When the band of the rock of GeH3 bonded to Si (mixed with the motion of the slab's own bonds; 2 modes per cell) at the reacting site after the step GeH4(g) → GeH3* + H* (at two neighbouring top atoms (bare Si and bare Si)) on otherwise H-covered Si(111) (1.2 nm² cell) is calculated with rev-vdW-DF2 (remark: the product may have lower forms; less sure, as it couples to atoms that were held), the intensity-weighted mean harmonic frequency is 458 cm-1.